Calculated properties

GeSi5N8 (space group R-3m), Sn substituting for Si (6-fold site), 1 in 10 by GFN1-xTB (tight binding) -> calculated largest eigenvalue gap in the neighborhood of the Fermi level 1.902 eV, calculated gap between the highest occupied and lowest unoccupied levels 1.902 eV